DFT results

Q: What does r2SCAN+rVV10//rev-vdW-DF2 give for Rh(CH3CH(CH2)CH3)Cl2 on Al/Rh-terminated RhAl(110) (remark: the same calculation in rev-vdW-DF2 missed its lab check)?
A: The formation energy referenced to solid Rh and gas-phase CH4, HCl and H2 is 0.84 eV.

Q: What does r2SCAN give for Cl interstitial defect in amorphous In2O3 (for EF at the CB minimum and ½Cl2 as the reservoir, at the position where Cl settles at charge -1 as chloride, with bond distances to In of 2.52, 2.68 and 2.81 Å) (remark: a learned potential made the glass; not checked against measurements; one site in one model; includes a lasting rearrangement of the glass)?
A: The energy of formation for charge state -1 is -0.02 eV.

Task: estimate the HISS result for an O vacancy near the interface of orthorhombic Hf0.5Zr0.5O2(100) on amorphous SiO2 (0.7 Å into the amorphous SiO2 from interface 2, at a site bonded to 1 Hf + 1 Si, Fermi level at the VBM of orthorhombic Hf0.5Zr0.5O2, against O2 molecules) (remark: one site in one model; includes a wider rearrangement of the stack; probably a metastable form; not checked against measurements).
Answer: formation energy for a defect charge of +2 -5.38 eV

Task: estimate the HISS result for vacant O site near the boundary between non-crystalline HfO2 and non-crystalline In2O3 (depth 1.6 Å from interface 2 into amorphous In2O3, site bonded to 4 In, EF at VBM(a-In2O3), relative to gas-phase O2 molecules) (remark: one site in one model; a nearby site is lower; a lower state of another sort isn't counted; not converged with the cell's size; a lower structure may be missing; not checked against measurements).
Answer: formation energy for a defect charge of +2 -3.26 eV

Task: estimate the optB88-vdW//rev-vdW-DF2 result for (CH3)3CN adsorbate on TaSi2(10-12), Si-terminated (remark: the same calculation in rev-vdW-DF2 missed its lab check).
Answer: ΔEf (vs. CH4(g), NH3(g), H2(g)) 1.44 eV

Task: estimate the HSE06 (relaxed in HSE06) result for interstitial O in amorphous In-Zn oxide (In:Zn = 5:1) (at a site where it rests at charge 0 as a peroxide ion, with O bonded to In at 2.26 Å, In at 2.33 Å, and O bonded to Zn at 2.06 Å, In at 2.29 Å, In at 2.36 Å, Fermi level at the conduction band minimum, against ½O2) (remark: a learned potential made the glass; not checked against measurements, and a related check on crystals missed; one site in one model).
Answer: energy of formation for charge state 0 0.37 eV, energy of formation for charge state -1 0.25 eV and energy of formation for charge state -2 -0.53 eV

Q: What does HSE06 give for V_O in amorphous In-Ga-O (In:Ga = 1:2 at. ratio) (average of 6 sites, O surrounded by 2 In + 1 Ga, Fermi level set to the CBM, referenced to ½O2) (remark: a learned potential made the glass; not checked against measurements; some of its traps are shallow in r2SCAN, and may ionise in a larger cell)?
A: The energy of formation for charge state 0 is 3.40 eV.

Task: estimate the rev-vdW-DF2 result for Al(N(CH3)2) adsorbed on Al-terminated Al3Ti(110) (remark: this method missed its lab check).
Answer: formation energy referenced to solid Al and gas-phase CH4, NH3 and H2 0.95 eV

Task: estimate the rev-vdW-DF2 result for adsorbed CH3N(CH2)CCHN(CH2)CH2 on the Ni-terminated (100) surface of δ-Ni2Si (axis convention b < a < c) (remark: this method missed its lab check).
Answer: ΔEf (vs. CH4(g), NH3(g), H2(g)) 6.87 eV

Task: estimate the HSE06 result for Cl on O's site in amorphous In-Ga-Zn oxide (In:Ga:Zn = 1:1:2) (at an O site originally bonded to Ga at 1.88 Å, Zn at 2.02 Å, Zn at 2.07 Å, Zn at 2.08 Å, Fermi level at the conduction band minimum, against ½Cl2 and ½O2) (remark: a learned potential made the glass; not checked against measurements; one site in one model; may include the glass's own relaxation).
Answer: energy of formation for charge state +1 1.85 eV

Q: What does RPBE//rev-vdW-DF2 give for CCCCC adsorbed on CsCl-type RuSi(110) with Ru/Si termination (remark: the same calculation in rev-vdW-DF2 missed its lab check)?
A: The formation energy with CH4(g) and H2(g) as reference states is 11.72 eV.

Task: estimate the rev-vdW-DF2 result for c-CH2CH2CH2CH2CH/Ir(211) (remark: this method missed its lab check).
Answer: formation energy with CH4(g) and H2(g) as reference states 2.74 eV

Task: estimate the r2SCAN+rVV10//rev-vdW-DF2 result for CH3CHC on Ni(111) (remark: the same calculation in rev-vdW-DF2 missed its lab check).
Answer: formation energy with CH4(g) and H2(g) as reference states 2.79 eV

Q: What does RPBE//rev-vdW-DF2 give for ZnF on Mo(110) (remark: the same calculation in rev-vdW-DF2 missed its lab check; some starts fell apart, so it may be short-lived)?
A: The formation energy relative to Zn(s), HF(g) and H2(g) is -1.07 eV.

Q: What does HISS give for an O vacancy in amorphous InGaZnO4 (mean over sites, Fermi level at the conduction band minimum, against ½O2) (remark: a learned potential made the glass; not checked against measurements)?
A: The energy of formation for charge state +2 is 4.30 eV.

Task: estimate the optB88-vdW//rev-vdW-DF2 result for CH3N(CH2)NH2 on W(110) (remark: the same calculation in rev-vdW-DF2 missed its lab check).
Answer: ΔEf (vs. CH4(g), NH3(g), H2(g)) 1.43 eV

Q: What does rev-vdW-DF2 give for [CH3][N]1[Si]2[N]([CH3])[C]12[CH3] adsorbed on Co(0001) (remark: this method missed its lab check)?
A: The reaction energy of formation from gaseous CH4, NH3, SiH4 and H2 is 2.26 eV.

Q: What does r2SCAN+rVV10//rev-vdW-DF2 give for atomic N adsorbed on Si-terminated hexagonal MoSi2(10-11) (remark: the same calculation in rev-vdW-DF2 missed its lab check)?
A: The formation energy with NH3(g) and H2(g) as reference states is 0.50 eV.

Q: What does RPBE//rev-vdW-DF2 give for AlH(iPr-amd) adsorbed on Al/Ni-terminated NiAl(110) (iPr-amd: N,N'-diisopropylacetamidinate) (remark: the same calculation in rev-vdW-DF2 missed its lab check)?
A: The formation energy referenced to solid Al and gas-phase CH4, NH3 and H2 is 6.86 eV.

Q: What does HISS give for phosphorus occupying an indium lattice site near the interface of HfO2 on In-terminated InP(001) (3.6 Å into the InP from interface 1, the upper cation-terminated (001) face of InP against HfO2, at a site bonded to 4 P, Fermi level at the VBM of InP, against black P and tetragonal In) (remark: one site in one model; includes a wider rearrangement of the stack; its depth differs with its charge; a hybrid's energy for a metal is a doubtful reference; not checked against measurements)?
A: The formation energy for a defect charge of +2 is 0.42 eV and the formation energy for a defect charge of +1 is 1.80 eV.

Task: estimate the optB88-vdW//rev-vdW-DF2 result for atomic oxygen adsorbed on TiN(100) exposing both N and Ti atoms (remark: the same calculation in rev-vdW-DF2 missed its lab check).
Answer: formation energy with H2O(g) and H2(g) as reference states -0.82 eV

Task: estimate the HSE06 (relaxed in HSE06) result for interstitial O in amorphous In-Zn oxide (In:Zn = 1:2) (at a site where it rests at charge 0 as a peroxide ion, with O bonded to In at 2.18 Å, In at 2.23 Å, In at 2.32 Å, and O bonded to Zn at 2.02 Å, Zn at 2.05 Å, Zn at 2.27 Å, Fermi level at the conduction band minimum, against ½O2) (remark: a learned potential made the glass; not checked against measurements, and a related check on crystals missed; one site in one model).
Answer: energy of formation for charge state -2 -0.43 eV

Q: What does DD-PBE0 give for N on O's site in amorphous In-Ga oxide (In:Ga = 1:1) (at an O site originally bonded to Ga at 1.89 Å, Ga at 1.92 Å, In at 2.16 Å, Ga at 2.20 Å, Fermi level at the conduction band minimum, against ½N2 and ½O2) (remark: a learned potential made the glass; not checked against measurements, and a related check on crystals missed; one site in one model)?
A: The energy of formation for charge state -1 is 3.49 eV.

Task: estimate the rev-vdW-DF2 result for SiH2CH2CHCH2 adsorbed on Si-terminated PtSi(011) (axes b < a < c) (remark: this method missed its lab check).
Answer: ΔEf (vs. CH4(g), SiH4(g), H2(g)) 1.01 eV

Q: What does r2SCAN+rVV10//rev-vdW-DF2 give for CH3N(CH3)CH2CHN(CH3)CH3 on a NiSi(010) surface terminated by both Ni and Si atoms (indexed with b < a < c) (remark: the same calculation in rev-vdW-DF2 missed its lab check)?
A: The ΔEf (vs. CH4(g), NH3(g), H2(g)) is 4.21 eV.

Q: What does r2SCAN give for interstitial H near the interface of HfO2 on Si(001) (2.2 Å into the amorphous HfO2 from interface 1, the upper (001) face of Si against HfO2, bonded to 1 O at charge +1, bonded to 1 Hf + 1 Si at charge -1, Fermi level at the VBM of Si, against H2 molecules) (remark: one site in one model; not checked against measurements)?
A: The formation energy for a defect charge of +1 is -0.67 eV.

Q: What does DD-PBE0 give for a-InGaZnO (In:Ga:Zn = 5:1:6) with one O atom replaced by N (O site, d(In–O) = 2.14, 2.20, 2.21 Å in the defect-free cell, EF = E_CBM, chemical potentials from ½N2 and ½O2) (remark: a learned potential made the glass; not checked against measurements, and a related check on crystals missed; one site in one model)?
A: The energy of formation for charge state +1 is 5.14 eV and the energy of formation for charge state -1 is 4.08 eV.

Task: estimate the r2SCAN+rVV10//rev-vdW-DF2 result for SiN adsorbed on Al-terminated Al3Ta(110) (remark: the same calculation in rev-vdW-DF2 missed its lab check).
Answer: ΔEf (vs. NH3(g), SiH4(g), H2(g)) -0.30 eV

Q: What does HSE06 give for an O vacancy near the interface of amorphous HfO2 on amorphous InGaZn4O7 (4.0 Å into the amorphous InGaZn4O7 from interface 2, at a site bonded to 1 Ga + 2 Zn, Fermi level at the VBM of amorphous InGaZn4O7, against O2 molecules) (remark: one site in one model; not checked against measurements)?
A: The formation energy for a defect charge of +1 is 1.10 eV and the formation energy for a defect charge of 0 is 3.30 eV.

Q: What does r2SCAN+rVV10//rev-vdW-DF2 give for atomic O adsorbed on Sc/Si-terminated ScSi(010) (axes c < a < b) (remark: the same calculation in rev-vdW-DF2 missed its lab check; the program warned about an electronic state)?
A: The formation energy with H2O(g) and H2(g) as reference states is -1.55 eV.

Q: What does RPBE//rev-vdW-DF2 give for SiC adsorbate on Al-terminated γ-TiAl (110) (remark: the same calculation in rev-vdW-DF2 missed its lab check)?
A: The ΔEf (vs. CH4(g), SiH4(g), H2(g)) is 1.06 eV.

Task: estimate the RPBE//rev-vdW-DF2 result for TiI* on TiSi2(131) (C54 phase, Si/Ti termination, cell with a < b < c) (remark: the same calculation in rev-vdW-DF2 missed its lab check).
Answer: formation energy relative to Ti(s), HI(g) and H2(g) -2.08 eV